* Al2O3 (space group R-3c), corundum-type structure, in shear on (0001) along [2-1-10], other stresses relaxed: RPBE (remark: the same calculation in r2SCAN missed its lab check) theoretical shear strength at the first true-stress peak 14.1 GPa
* Si (space group No. 227), ordered alloy with bismuth at a site fraction x = 1/16 on the silicon sublattice, neutral Si₁₅Bi supercell, space group F4̄3m, (111)[112̄] shear, all other stress components relaxed: PBEsol (remark: not checked against measurements; another distortion may set in much earlier; earlier instabilities weren't tested) theoretical shear strength at the first true-stress peak 5.09 GPa, critical engineering shear strain at the stress peak 28 %, change in ideal shear strength relative to the pure host -24.0 %